Computed values

Calculations on a 4-atom Au cluster on Cu(100) (unreacted with the surface) with r²SCAN+rVV10 (remark: this method missed its lab check; a larger cell may hold a lower, longer shape) yield an energy of the heaped or upright form less the flat-lying form of 1.08 eV. With r²SCAN+rVV10//rev-vdW-DF2, we obtain for MoO2Br2* + H* → MoO2Br* + HBr* on the Mo/N-terminated β-Mo2N(001) surface (remark: this method puts whole depositions too far uphill) a reaction energy (each species adsorbed separately) of 2.50 eV. With CCSD(T)-corrected RPA+rSE//r²SCAN+rVV10, we obtain for acetic acid adsorbed on β-Si3N4(0001) with 6.0 OH and 6.0 NH per nm² (coverage 0.67 per nm², intact) (remark: not checked against measurements; the surface is metastable, as it has a lower form) an adsorption energy (negative if bound) of -0.73 eV. With PBEsol, we obtain for Gd-substituted wurtzite AlN (16.7% cation-site substitution) ((0001) film, εxx = εyy = -2%, single SQS cell (Al40Gd8N48), lowest unconstrained switching pathway found, 48 f.u. switched) (remark: not checked against measurements) a switching barrier of 71.5 meV per formula unit. With harmonic transition-state theory on r²SCAN+rVV10//rev-vdW-DF2, we obtain for the reaction MoO(OH)Cl2* → MoOCl2* + OH* on Si-terminated Mo5Si3(110) (remark: the same calculation in rev-vdW-DF2 missed its lab check on barriers; the barrier may be far too high, as the path may not begin at the reactant's lowest pose; no saddle, as the path falls straight to the products) a log10 of the backward rate constant in s⁻¹ (300 °C, per site at unit coverages) of 7.7. Calculations on self-diffusion within the plane of the (11-21)[1-100] symmetric tilt grain boundary of Ti (hcp) with PBEsol (remark: the same calculation in r2SCAN missed its lab check; not relaxed in its magnetic state; may depend on the cell's width) yield an activation energy in the easiest direction minus the bulk's of -0.89 eV. With LDA on rescaled PBEsol geometries, we obtain for the Ru (20-21) surface (P63/mmc) (non-reconstructed, misoriented from (10-10), terraces capped by a narrowly spaced plane pair, energetically preferred edge termination at the PBEsol level, its lowest-coordination site being Ru with 8 nearest neighbors) (remark: not checked against measurements) a work function of 5.2 eV. Experimentally, Ru (hcp, P63/mmc) has a work function of 4.71 eV (298 K). Calculations on SiH3Cl* → SiH2Cl* + H* on Si-precovered Ni/Si-terminated NiSi(111) (2.6 Si/nm²) (supercell area of 1.16 nm²) with harmonic transition-state theory on r²SCAN+rVV10//rev-vdW-DF2 (remark: the same calculation in rev-vdW-DF2 missed its lab check on clean surfaces' barriers) yield a log10 of the forward rate constant in s⁻¹ (200 °C) of 8.7, a log10 of the forward rate constant in s⁻¹ (300 °C) of 9.2, a log10 of the forward rate constant in s⁻¹ (400 °C) of 9.5, a log10 of the backward rate constant in s⁻¹ (300 °C, per site at unit coverages) of 2.5 and a log10 of the reaction probability per collision from the gas (300 °C) of -3.1.